Relaxed structures from a DFT study of the reaction N-H* + ZrCl4 → N-ZrCl3* + HCl (first ligand exchange) on AlN(10-10), with one NH2 on each top Al and one H on each top N

They can include metastable forms, forms that only their symmetry keeps from distorting, and reference structures, such as a clean host or a free molecule. Many lattices were held, and may come from another functional. Learned potentials proposed many of the starting structures, and made any amorphous part.

A slab (48 Al, 4 Cl, 36 H, 60 N and 1 Zr atoms), relaxed in r2SCAN+rVV10 with the first 72 atoms held:
149
Lattice="10.556 0 0 -4.6852 8.7729 0 0 0 30" pbc="T T F"
H 1.182 0.505 6
H 3.919 1.971 6
H 6.657 3.428 6
H -1.161 4.895 6
H 1.577 6.352 6
H 4.315 7.818 6
H 2.739 0.37 6.476
H 5.476 1.83 6.475
H 8.215 3.294 6.476
H 0.396 4.754 6.476
H 3.135 6.218 6.476
H 5.872 7.679 6.476
N 1.778 0.233 6.77
N 4.515 1.695 6.77
N 7.253 3.156 6.771
N -0.566 4.62 6.77
N 2.173 6.081 6.771
N 4.91 7.544 6.77
H 8.093 1.277 7.665
H 0.274 2.738 7.665
H 3.012 4.201 7.665
H 5.75 5.662 7.665
H -2.068 7.125 7.665
H 0.67 8.586 7.665
Al 1.391 0.721 8.49
Al 4.128 2.183 8.49
Al 6.866 3.645 8.49
Al -0.952 5.107 8.49
Al 1.786 6.569 8.49
Al 4.524 8.031 8.49
N 8.298 0.921 8.607
N 0.48 2.384 8.607
N 3.218 3.846 8.607
N 5.956 5.308 8.607
N -1.863 6.77 8.607
N 0.875 8.232 8.607
N 3.023 0.95 9.423
N 5.761 2.412 9.423
N -2.057 3.875 9.423
N 0.681 5.337 9.423
N 3.418 6.799 9.423
N -4.4 8.261 9.423
Al 6.633 0.752 9.457
Al 9.371 2.214 9.457
Al 1.553 3.676 9.457
Al 4.29 5.138 9.457
Al 7.028 6.6 9.457
Al -0.79 8.062 9.457
Al 0.003 0.001 11.213
N 6.924 0.212 11.232
Al 2.741 1.463 11.213
N -0.894 1.674 11.232
Al 5.479 2.925 11.213
N 1.843 3.136 11.232
Al -2.339 4.387 11.213
N 4.581 4.598 11.232
Al 0.398 5.849 11.213
N -3.237 6.06 11.232
Al 3.136 7.311 11.213
N -0.499 7.522 11.232
Al 5.278 0.001 12.131
N 1.648 0.213 12.116
Al 8.016 1.463 12.131
N 4.386 1.676 12.116
Al 0.198 2.925 12.131
N 7.124 3.138 12.116
Al 2.936 4.387 12.131
N -0.694 4.6 12.116
Al 5.673 5.849 12.131
N 2.043 6.062 12.116
Al -2.145 7.311 12.131
N 4.781 7.524 12.116
Al 1.369 0.731 13.905
N 8.292 0.943 13.915
Al 4.11 2.195 13.903
N 0.473 2.404 13.916
Al 6.846 3.656 13.908
N 3.215 3.87 13.915
Al -0.975 5.119 13.902
N 5.952 5.33 13.918
Al 1.768 6.58 13.906
N -1.868 6.793 13.92
Al 4.502 8.043 13.904
N 0.873 8.253 13.922
Al 6.652 0.731 14.82
N 3.024 0.941 14.796
Al 9.38 2.195 14.818
N 5.753 2.402 14.806
Al 1.567 3.655 14.81
N -2.063 3.874 14.803
Al 4.308 5.117 14.821
N 0.671 5.331 14.797
Al -3.515 6.58 14.821
N 3.412 6.793 14.812
Al -0.774 8.04 14.815
N 6.145 8.252 14.8
Al -0.014 0.033 16.573
N 6.928 0.21 16.614
Al 2.723 1.489 16.566
N 9.642 1.673 16.598
Al 5.47 2.952 16.583
N 1.848 3.138 16.588
Al -2.352 4.409 16.585
N 4.588 4.602 16.603
Al 0.382 5.853 16.572
N -3.228 6.071 16.613
Al 3.127 7.331 16.588
N -0.497 7.514 16.618
N 1.657 0.205 17.394
N 4.394 1.653 17.431
N 7.132 3.128 17.416
N -0.682 4.571 17.424
N 2.048 6.036 17.411
N 4.795 7.508 17.438
Al 0.216 2.883 17.531
Al 2.951 4.359 17.527
Al -2.149 7.331 17.51
Al 0.601 8.754 17.507
Al 8.013 1.465 17.556
Al 5.696 5.818 17.558
H 1.428 0.653 18.312
H 6.91 3.533 18.345
H 4.203 1.9 18.409
H -0.741 4.83 18.417
H 1.849 6.213 18.399
H 4.669 7.798 18.412
N 0.502 2.201 19.176
N 5.971 5.218 19.249
N 8.077 1.165 19.344
N 3.181 4.1 19.293
N 0.841 8.375 19.331
N -2.039 7.049 19.364
H 1.611 7.721 19.472
H 5.109 4.823 19.633
H -2.148 6.069 19.623
H 5.949 0.463 19.702
H -0.291 1.861 19.706
H 1.165 2.628 19.81
H 3.48 3.258 19.768
H -2.867 7.501 19.76
H 8.321 0.35 19.89
H 8.038 1.947 19.988
H 2.596 4.603 19.95
H 6.446 5.692 20.004
Cl 0.385 5.454 20.471
Cl 3.245 1.139 20.798
Zr -0.528 7.682 21.082
Cl -2.24 6.853 22.528
Cl 1.292 8.208 22.521

A slab (48 Al, 4 Cl, 36 H, 60 N and 1 Zr atoms), relaxed in r2SCAN+rVV10 with the first 72 atoms held:
149
Lattice="10.556 0 0 -4.6852 8.7729 0 0 0 30" pbc="T T F"
H 1.182 0.505 6
H 3.92 1.971 6
H 6.657 3.428 6
H -1.161 4.895 6
H 1.577 6.352 6
H 4.315 7.818 6
H 2.739 0.37 6.476
H 5.476 1.83 6.475
H 8.215 3.294 6.476
H 0.396 4.754 6.476
H 3.135 6.218 6.476
H 5.872 7.679 6.476
N 1.778 0.233 6.77
N 4.515 1.695 6.77
N 7.253 3.156 6.77
N -0.566 4.62 6.77
N 2.173 6.081 6.771
N 4.91 7.544 6.77
H 8.093 1.277 7.665
H 0.274 2.738 7.665
H 3.012 4.201 7.665
H 5.75 5.662 7.665
H -2.068 7.125 7.665
H 0.67 8.586 7.665
Al 1.391 0.721 8.49
Al 4.128 2.183 8.49
Al 6.866 3.645 8.49
Al -0.952 5.107 8.49
Al 1.786 6.569 8.49
Al 4.524 8.031 8.49
N 8.298 0.921 8.608
N 0.48 2.384 8.607
N 3.218 3.846 8.607
N 5.956 5.308 8.607
N -1.863 6.77 8.607
N 0.875 8.232 8.607
N 3.023 0.95 9.423
N 5.761 2.412 9.423
N -2.057 3.875 9.423
N 0.681 5.337 9.423
N 3.418 6.799 9.423
N -4.4 8.261 9.423
Al 6.633 0.752 9.457
Al 9.371 2.214 9.457
Al 1.553 3.676 9.457
Al 4.29 5.138 9.457
Al 7.028 6.6 9.457
Al -0.79 8.062 9.457
Al 0.003 0.001 11.213
N 6.924 0.212 11.232
Al 2.741 1.463 11.213
N -0.894 1.674 11.232
Al 5.479 2.925 11.213
N 1.844 3.136 11.232
Al -2.339 4.387 11.213
N 4.581 4.598 11.232
Al 0.398 5.849 11.213
N -3.237 6.06 11.232
Al 3.136 7.311 11.213
N -0.499 7.522 11.232
Al 5.278 0.001 12.131
N 1.648 0.214 12.116
Al 8.016 1.463 12.131
N 4.386 1.676 12.116
Al 0.198 2.925 12.131
N 7.124 3.138 12.116
Al 2.936 4.387 12.131
N -0.694 4.6 12.116
Al 5.673 5.849 12.131
N 2.043 6.062 12.116
Al -2.145 7.311 12.131
N 4.781 7.524 12.116
Al 1.368 0.732 13.903
N 8.294 0.943 13.915
Al 4.109 2.196 13.904
N 0.475 2.406 13.917
Al 6.846 3.657 13.907
N 3.215 3.869 13.917
Al -0.975 5.118 13.905
N 5.953 5.33 13.918
Al 1.767 6.581 13.905
N -1.867 6.792 13.92
Al 4.502 8.041 13.905
N 0.871 8.253 13.92
Al 6.652 0.733 14.815
N 3.02 0.939 14.797
Al 9.382 2.195 14.818
N 5.753 2.404 14.805
Al 1.568 3.658 14.813
N -2.065 3.871 14.808
Al 4.309 5.118 14.823
N 0.672 5.333 14.803
Al 7.042 6.578 14.821
N 3.409 6.79 14.806
Al -0.774 8.039 14.814
N -4.406 8.252 14.798
Al 10.538 0.023 16.573
N 6.925 0.213 16.602
Al 2.718 1.494 16.562
N 9.654 1.674 16.596
Al 5.473 2.953 16.583
N 1.848 3.144 16.594
Al 8.194 4.4 16.591
N 4.593 4.601 16.605
Al 0.386 5.856 16.58
N -3.227 6.068 16.614
Al 3.133 7.332 16.585
N -0.495 7.518 16.62
N 1.654 0.209 17.408
N 4.386 1.657 17.418
N 7.132 3.101 17.435
N -0.691 4.577 17.423
N 2.049 6.046 17.426
N 4.801 7.496 17.419
Al 0.212 2.894 17.524
Al 2.959 4.368 17.536
Al -2.146 7.325 17.507
Al 0.604 8.765 17.492
Al 8.034 1.44 17.557
Al 5.693 5.829 17.565
H 1.433 0.596 18.343
H 4.18 1.909 18.39
H 6.926 3.522 18.361
H -0.744 4.835 18.415
H 1.867 6.256 18.413
H 4.569 7.857 18.359
N 8.399 0.837 19.237
N 0.501 2.322 19.222
N 6.009 5.207 19.246
N 3.225 4.08 19.294
N 0.871 8.482 19.33
N -2.012 7.036 19.361
H 9.36 0.959 19.547
H 1.789 8.073 19.519
H 1.394 2.615 19.61
H 5.144 4.829 19.637
H -2.13 6.053 19.605
H 5.644 0.642 19.74
H 3.619 3.28 19.768
H -2.835 7.486 19.769
H -0.182 2.537 19.941
H 2.641 4.557 19.971
H 6.461 5.715 19.994
H 7.817 0.954 20.056
Cl 0.468 5.481 20.449
Cl 3.206 1.099 20.783
Zr -0.492 7.656 21.071
Cl 1.305 8.296 22.495
Cl -2.152 6.809 22.551

A slab (48 Al, 36 H and 60 N atoms), relaxed in r2SCAN+rVV10 with the first 72 atoms held:
144
Lattice="10.556 0 0 -4.6852 8.7729 0 0 0 30" pbc="T T F"
H 1.182 0.505 6
H 3.92 1.971 6
H 6.657 3.428 6
H -1.161 4.895 6
H 1.577 6.352 6
H 4.315 7.818 6
H 2.739 0.37 6.476
H 5.476 1.83 6.475
H 8.215 3.294 6.476
H 0.396 4.754 6.476
H 3.135 6.218 6.476
H 5.872 7.679 6.476
N 1.778 0.233 6.77
N 4.515 1.695 6.77
N 7.253 3.156 6.77
N -0.566 4.62 6.77
N 2.173 6.081 6.771
N 4.91 7.544 6.77
H 8.093 1.277 7.665
H 0.274 2.738 7.665
H 3.012 4.201 7.665
H 5.75 5.662 7.665
H -2.068 7.125 7.665
H 0.67 8.586 7.665
Al 1.391 0.721 8.49
Al 4.128 2.183 8.49
Al 6.866 3.645 8.49
Al -0.952 5.107 8.49
Al 1.786 6.569 8.49
Al 4.524 8.031 8.49
N 8.298 0.921 8.608
N 0.48 2.384 8.607
N 3.218 3.846 8.607
N 5.956 5.308 8.607
N -1.863 6.77 8.607
N 0.875 8.232 8.607
N 3.023 0.95 9.423
N 5.761 2.412 9.423
N -2.057 3.875 9.423
N 0.681 5.337 9.423
N 3.418 6.799 9.423
N -4.4 8.261 9.423
Al 6.633 0.752 9.457
Al 9.371 2.214 9.457
Al 1.553 3.676 9.457
Al 4.29 5.138 9.457
Al 7.028 6.6 9.457
Al -0.79 8.062 9.457
Al 0.003 0.001 11.213
N 6.924 0.212 11.232
Al 2.741 1.463 11.213
N -0.894 1.674 11.232
Al 5.479 2.925 11.213
N 1.844 3.136 11.232
Al -2.339 4.387 11.213
N 4.581 4.598 11.232
Al 0.398 5.849 11.213
N -3.237 6.06 11.232
Al 3.136 7.311 11.213
N -0.499 7.522 11.232
Al 5.278 0.001 12.131
N 1.648 0.214 12.116
Al 8.016 1.463 12.131
N 4.386 1.676 12.116
Al 0.198 2.925 12.131
N 7.124 3.138 12.116
Al 2.936 4.387 12.131
N -0.694 4.6 12.116
Al 5.673 5.849 12.131
N 2.043 6.062 12.116
Al -2.145 7.311 12.131
N 4.781 7.524 12.116
Al 1.371 0.733 13.905
N 8.293 0.943 13.918
Al 4.108 2.195 13.904
N 0.475 2.405 13.918
Al 6.847 3.657 13.904
N 3.212 3.868 13.919
Al -0.972 5.12 13.904
N 5.95 5.329 13.919
Al 1.766 6.581 13.905
N -1.868 6.792 13.919
Al 4.504 8.044 13.904
N 0.87 8.253 13.918
Al 6.646 0.731 14.819
N 3.019 0.944 14.801
Al -1.171 2.193 14.82
N 5.755 2.407 14.801
Al 1.566 3.654 14.819
N -2.062 3.869 14.801
Al 4.304 5.117 14.82
N 0.675 5.33 14.802
Al 7.041 6.579 14.82
N 3.414 6.793 14.802
Al -0.776 8.041 14.819
N -4.406 8.255 14.802
Al -0.009 0.025 16.576
N 6.916 0.211 16.607
Al 2.73 1.486 16.575
N 9.654 1.674 16.609
Al 5.468 2.95 16.575
N 1.835 3.134 16.607
Al -2.351 4.411 16.576
N 4.573 4.598 16.608
Al 0.387 5.873 16.575
N 7.311 6.059 16.608
Al 3.125 7.336 16.576
N -0.507 7.522 16.608
N 1.663 0.197 17.422
N 4.401 1.66 17.424
N 7.138 3.122 17.421
N -0.68 4.583 17.425
N 2.058 6.047 17.422
N 4.795 7.508 17.426
Al 8.013 1.443 17.537
Al 0.198 2.902 17.542
Al 2.933 4.366 17.535
Al 5.673 5.827 17.542
Al -2.147 7.291 17.537
Al 0.593 8.752 17.54
H 1.476 0.573 18.363
H 4.225 2.027 18.369
H 6.951 3.495 18.363
H -0.857 4.954 18.369
H 1.874 6.417 18.365
H 4.617 7.877 18.37
N 8.206 0.865 19.261
N 0.397 2.296 19.257
N 3.125 3.791 19.262
N 5.873 5.224 19.258
N -1.949 6.71 19.261
N 0.793 8.157 19.259
H 7.564 0.135 19.561
H -0.277 1.594 19.553
H 2.496 3.051 19.559
H 5.197 4.525 19.556
H -2.583 5.975 19.56
H 0.128 7.448 19.555
H 5.591 0.035 20.026
H 8.282 1.53 20.021
H 0.529 2.937 20.029
H 3.189 4.458 20.022
H 6.005 5.868 20.028
H -1.873 7.374 20.023

A slab (48 Al, 3 Cl, 35 H, 60 N and 1 Zr atoms), relaxed in r2SCAN+rVV10 with the first 72 atoms held:
147
Lattice="10.556 0 0 -4.6852 8.7729 0 0 0 30" pbc="T T F"
H 1.182 0.505 6
H 3.919 1.971 6
H 6.657 3.428 6
H -1.161 4.895 6
H 1.577 6.352 6
H 4.315 7.818 6
H 2.739 0.37 6.476
H 5.476 1.83 6.475
H 8.215 3.294 6.476
H 0.396 4.754 6.476
H 3.135 6.218 6.476
H 5.872 7.679 6.476
N 1.778 0.233 6.77
N 4.515 1.695 6.77
N 7.253 3.156 6.771
N -0.566 4.62 6.77
N 2.173 6.081 6.771
N 4.91 7.544 6.77
H 8.093 1.277 7.665
H 0.274 2.738 7.665
H 3.012 4.201 7.665
H 5.75 5.662 7.665
H -2.068 7.125 7.665
H 0.67 8.586 7.665
Al 1.391 0.721 8.49
Al 4.128 2.183 8.49
Al 6.866 3.645 8.49
Al -0.952 5.107 8.49
Al 1.786 6.569 8.49
Al 4.524 8.031 8.49
N 8.298 0.921 8.607
N 0.48 2.384 8.607
N 3.218 3.846 8.607
N 5.956 5.308 8.607
N -1.863 6.77 8.607
N 0.875 8.232 8.607
N 3.023 0.95 9.423
N 5.761 2.412 9.423
N -2.057 3.875 9.423
N 0.681 5.337 9.423
N 3.418 6.799 9.423
N -4.4 8.261 9.423
Al 6.633 0.752 9.457
Al 9.371 2.214 9.457
Al 1.553 3.676 9.457
Al 4.29 5.138 9.457
Al 7.028 6.6 9.457
Al -0.79 8.062 9.457
Al 0.003 0.001 11.213
N 6.924 0.212 11.232
Al 2.741 1.463 11.213
N -0.894 1.674 11.232
Al 5.479 2.925 11.213
N 1.843 3.136 11.232
Al -2.339 4.387 11.213
N 4.581 4.598 11.232
Al 0.398 5.849 11.213
N -3.237 6.06 11.232
Al 3.136 7.311 11.213
N -0.499 7.522 11.232
Al 5.278 0.001 12.131
N 1.648 0.213 12.116
Al 8.016 1.463 12.131
N 4.386 1.676 12.116
Al 0.198 2.925 12.131
N 7.124 3.138 12.116
Al 2.936 4.387 12.131
N -0.694 4.6 12.116
Al 5.673 5.849 12.131
N 2.043 6.062 12.116
Al -2.145 7.311 12.131
N 4.781 7.524 12.116
Al 1.37 0.731 13.903
N 8.294 0.941 13.918
Al 4.107 2.194 13.905
N 0.478 2.407 13.911
Al 6.846 3.658 13.903
N 3.214 3.868 13.917
Al -0.972 5.12 13.908
N 5.951 5.33 13.917
Al 1.763 6.58 13.905
N -1.867 6.792 13.921
Al 4.504 8.041 13.905
N 0.869 8.253 13.919
Al 6.648 0.729 14.813
N 3.015 0.94 14.801
Al -1.166 2.198 14.806
N 5.759 2.404 14.801
Al 1.565 3.657 14.815
N 8.489 3.868 14.803
Al 4.307 5.118 14.818
N 0.673 5.335 14.811
Al -3.513 6.576 14.825
N 3.408 6.792 14.803
Al -0.776 8.04 14.822
N -4.404 8.251 14.799
Al -0.007 0.02 16.573
N 6.921 0.206 16.61
Al 2.723 1.489 16.574
N -0.882 1.681 16.582
Al 5.462 2.952 16.572
N 1.836 3.138 16.594
Al -2.35 4.409 16.583
N 4.586 4.601 16.601
Al 0.383 5.864 16.595
N -3.235 6.058 16.614
Al 3.127 7.321 16.581
N -0.491 7.529 16.619
N 1.66 0.193 17.424
N 4.393 1.666 17.411
N 7.133 3.107 17.426
N -0.689 4.571 17.429
N 2.053 6.04 17.441
N 4.794 7.5 17.414
Al 5.278 0.014 17.507
Al 8.047 1.438 17.489
Al 0.211 2.912 17.538
Al 2.951 4.351 17.531
Al 5.683 5.829 17.556
Al -2.132 7.286 17.555
H 4.157 2.068 18.339
H 1.439 0.496 18.38
H 6.979 3.351 18.409
H -0.895 4.978 18.36
H 1.99 6.285 18.437
H 4.597 7.847 18.362
N 8.418 0.945 19.214
N 3.239 3.728 19.213
N -1.841 6.683 19.247
N 0.456 2.378 19.271
N 5.893 5.528 19.327
H 9.399 1.187 19.443
N 0.757 8.51 19.375
H 1.409 2.289 19.609
H 4.093 4.073 19.641
H -2.701 6.292 19.639
H 0.622 7.534 19.633
H 4.667 0.248 19.801
H 6.214 4.699 19.814
H 2.516 3.863 19.91
H -0.073 2.804 20.025
H 5.289 6.024 19.975
H -1.403 7.221 19.982
Zr 7.279 0.417 20.714
Cl 2.784 6.731 20.816
Cl 5.82 2.349 21.017
Cl 8.676 0.792 22.6

A slab (48 Al, 3 Cl, 35 H, 60 N and 1 Zr atoms), relaxed in r2SCAN+rVV10 with the first 72 atoms held:
147
Lattice="10.556 0 0 -4.6852 8.7729 0 0 0 30" pbc="T T F"
H 1.182 0.505 6
H 3.919 1.971 6
H 6.657 3.428 6
H -1.161 4.895 6
H 1.577 6.352 6
H 4.315 7.818 6
H 2.739 0.37 6.476
H 5.476 1.83 6.475
H 8.215 3.294 6.476
H 0.396 4.754 6.476
H 3.135 6.218 6.476
H 5.872 7.679 6.476
N 1.778 0.233 6.77
N 4.515 1.695 6.77
N 7.253 3.156 6.771
N -0.566 4.62 6.77
N 2.173 6.081 6.771
N 4.91 7.544 6.77
H 8.093 1.277 7.665
H 0.274 2.738 7.665
H 3.012 4.201 7.665
H 5.75 5.662 7.665
H -2.068 7.125 7.665
H 0.67 8.586 7.665
Al 1.391 0.721 8.49
Al 4.128 2.183 8.49
Al 6.866 3.645 8.49
Al -0.952 5.107 8.49
Al 1.786 6.569 8.49
Al 4.524 8.031 8.49
N 8.298 0.921 8.607
N 0.48 2.384 8.607
N 3.218 3.846 8.607
N 5.956 5.308 8.607
N -1.863 6.77 8.607
N 0.875 8.232 8.607
N 3.023 0.95 9.423
N 5.761 2.412 9.423
N -2.057 3.875 9.423
N 0.681 5.337 9.423
N 3.418 6.799 9.423
N -4.4 8.261 9.423
Al 6.633 0.752 9.457
Al 9.371 2.214 9.457
Al 1.553 3.676 9.457
Al 4.29 5.138 9.457
Al 7.028 6.6 9.457
Al -0.79 8.062 9.457
Al 0.003 0.001 11.213
N 6.924 0.212 11.232
Al 2.741 1.463 11.213
N -0.894 1.674 11.232
Al 5.479 2.925 11.213
N 1.843 3.136 11.232
Al -2.339 4.387 11.213
N 4.581 4.598 11.232
Al 0.398 5.849 11.213
N -3.237 6.06 11.232
Al 3.136 7.311 11.213
N -0.499 7.522 11.232
Al 5.278 0.001 12.131
N 1.648 0.213 12.116
Al 8.016 1.463 12.131
N 4.386 1.676 12.116
Al 0.198 2.925 12.131
N 7.124 3.138 12.116
Al 2.936 4.387 12.131
N -0.694 4.6 12.116
Al 5.673 5.849 12.131
N 2.043 6.062 12.116
Al -2.145 7.311 12.131
N 4.781 7.524 12.116
Al 1.369 0.733 13.902
N 8.294 0.941 13.918
Al 4.107 2.194 13.904
N 0.476 2.407 13.914
Al 6.847 3.658 13.904
N 3.214 3.868 13.919
Al -0.972 5.119 13.908
N 5.951 5.331 13.919
Al 1.764 6.58 13.905
N -1.867 6.791 13.918
Al 4.504 8.041 13.907
N 0.87 8.253 13.918
Al 6.648 0.728 14.813
N 3.015 0.94 14.799
Al -1.169 2.197 14.812
N 5.757 2.403 14.8
Al 1.565 3.657 14.817
N -2.065 3.869 14.804
Al 4.306 5.117 14.821
N 0.675 5.334 14.812
Al -3.511 6.579 14.822
N 3.407 6.79 14.806
Al -0.777 8.039 14.816
N -4.404 8.253 14.799
Al -0.006 0.025 16.574
N 6.916 0.204 16.61
Al 2.715 1.488 16.568
N -0.891 1.68 16.592
Al 5.475 2.954 16.571
N 1.836 3.138 16.597
Al 8.198 4.404 16.585
N 4.589 4.599 16.607
Al 0.387 5.864 16.595
N -3.232 6.061 16.61
Al 3.123 7.32 16.584
N -0.495 7.524 16.608
N 1.666 0.19 17.43
N 4.39 1.667 17.399
N 7.135 3.105 17.43
N -0.69 4.574 17.427
N 4.793 7.506 17.398
Al 5.274 0.004 17.494
Al 8.035 1.441 17.512
Al 0.207 2.903 17.541
Al 2.963 4.341 17.544
Al 5.684 5.837 17.545
N 2.056 6.028 17.457
Al -2.135 7.285 17.549
H 4.173 1.99 18.349
H 1.426 0.548 18.368
H 6.945 3.469 18.379
H -0.829 4.934 18.379
H 1.981 6.299 18.446
H 4.6 7.817 18.359
N 8.355 0.906 19.235
N 3.197 3.749 19.248
N 0.492 2.349 19.257
N 5.972 5.362 19.273
N -1.806 6.742 19.263
N 0.71 8.487 19.357
H 9.336 1.074 19.497
H 1.442 2.532 19.581
H -2.309 5.934 19.615
H 0.453 7.524 19.584
H 4.089 3.49 19.653
H 4.653 0.278 19.774
H 5.168 5.025 19.79
H 6.4 6.057 19.875
H -0.126 2.617 20.016
H 2.687 4.21 19.995
H -1.765 7.401 20.032
Zr 7.204 0.353 20.734
Cl 2.702 6.681 20.848
Cl 5.663 2.206 21.131
Cl 8.624 0.749 22.6

A slab (48 Al, 3 Cl, 35 H, 60 N and 1 Zr atoms), relaxed in r2SCAN+rVV10 with the first 72 atoms held:
147
Lattice="10.556 0 0 -4.6852 8.7729 0 0 0 30" pbc="T T F"
H 1.182 0.505 6
H 3.919 1.971 6
H 6.657 3.428 6
H -1.161 4.895 6
H 1.577 6.352 6
H 4.315 7.818 6
H 2.739 0.37 6.476
H 5.476 1.83 6.475
H 8.215 3.294 6.476
H 0.396 4.754 6.476
H 3.135 6.218 6.476
H 5.872 7.679 6.476
N 1.778 0.233 6.77
N 4.515 1.695 6.77
N 7.253 3.156 6.771
N -0.566 4.62 6.77
N 2.173 6.081 6.771
N 4.91 7.544 6.77
H 8.093 1.277 7.665
H 0.274 2.738 7.665
H 3.012 4.201 7.665
H 5.75 5.662 7.665
H -2.068 7.125 7.665
H 0.67 8.586 7.665
Al 1.391 0.721 8.49
Al 4.128 2.183 8.49
Al 6.866 3.645 8.49
Al -0.952 5.107 8.49
Al 1.786 6.569 8.49
Al 4.524 8.031 8.49
N 8.298 0.921 8.607
N 0.48 2.384 8.607
N 3.218 3.846 8.607
N 5.956 5.308 8.607
N -1.863 6.77 8.607
N 0.875 8.232 8.607
N 3.023 0.95 9.423
N 5.761 2.412 9.423
N -2.057 3.875 9.423
N 0.681 5.337 9.423
N 3.418 6.799 9.423
N -4.4 8.261 9.423
Al 6.633 0.752 9.457
Al 9.371 2.214 9.457
Al 1.553 3.676 9.457
Al 4.29 5.138 9.457
Al 7.028 6.6 9.457
Al -0.79 8.062 9.457
Al 0.003 0.001 11.213
N 6.924 0.212 11.232
Al 2.741 1.463 11.213
N -0.894 1.674 11.232
Al 5.479 2.925 11.213
N 1.843 3.136 11.232
Al -2.339 4.387 11.213
N 4.581 4.598 11.232
Al 0.398 5.849 11.213
N -3.237 6.06 11.232
Al 3.136 7.311 11.213
N -0.499 7.522 11.232
Al 5.278 0.001 12.131
N 1.648 0.213 12.116
Al 8.016 1.463 12.131
N 4.386 1.676 12.116
Al 0.198 2.925 12.131
N 7.124 3.138 12.116
Al 2.936 4.387 12.131
N -0.694 4.6 12.116
Al 5.673 5.849 12.131
N 2.043 6.062 12.116
Al -2.145 7.311 12.131
N 4.781 7.524 12.116
Al 1.37 0.731 13.903
N 8.294 0.941 13.917
Al 4.107 2.194 13.905
N 0.478 2.407 13.911
Al 6.846 3.658 13.903
N 3.213 3.868 13.918
Al -0.972 5.12 13.908
N 5.951 5.33 13.917
Al 1.763 6.58 13.906
N -1.867 6.792 13.921
Al 4.504 8.041 13.905
N 0.869 8.253 13.919
Al 6.647 0.729 14.812
N 3.015 0.94 14.802
Al -1.167 2.197 14.806
N 5.758 2.404 14.801
Al 1.565 3.657 14.816
N 8.489 3.868 14.803
Al 4.306 5.118 14.818
N 0.674 5.335 14.811
Al -3.512 6.576 14.825
N 3.408 6.792 14.804
Al -0.776 8.04 14.822
N -4.405 8.251 14.799
Al -0.007 0.02 16.573
N 6.92 0.205 16.61
Al 2.722 1.489 16.575
N -0.883 1.681 16.582
Al 5.461 2.952 16.571
N 1.836 3.138 16.596
Al -2.35 4.41 16.583
N 4.585 4.601 16.601
Al 0.382 5.864 16.595
N -3.236 6.057 16.613
Al 3.126 7.321 16.583
N -0.492 7.529 16.619
N 1.66 0.193 17.425
N 4.392 1.667 17.411
N 7.133 3.107 17.426
N -0.69 4.572 17.43
N 2.052 6.04 17.442
N 4.794 7.499 17.415
Al 5.277 0.014 17.508
Al 8.046 1.438 17.489
Al 0.21 2.912 17.539
Al 2.951 4.352 17.532
Al 5.683 5.828 17.557
Al -2.132 7.286 17.555
H 4.157 2.072 18.339
H 1.438 0.495 18.381
H 6.978 3.352 18.408
H -0.89 4.978 18.362
H 1.986 6.288 18.437
H 4.596 7.848 18.363
N 8.414 0.943 19.213
N 3.242 3.729 19.214
N -1.839 6.686 19.248
N 0.452 2.377 19.272
N 5.899 5.518 19.326
H 9.395 1.185 19.445
N 0.757 8.514 19.376
H 1.401 2.284 19.618
H 4.092 4.084 19.644
H -2.694 6.274 19.629
H 0.599 7.542 19.638
H 4.677 0.271 19.798
H 6.205 4.683 19.811
H 2.516 3.856 19.91
H -0.081 2.801 20.025
H 5.318 6.032 19.982
H -1.438 7.249 19.986
Zr 7.283 0.412 20.718
Cl 2.784 6.728 20.82
Cl 5.825 2.341 21.039
Cl 8.712 0.792 22.581
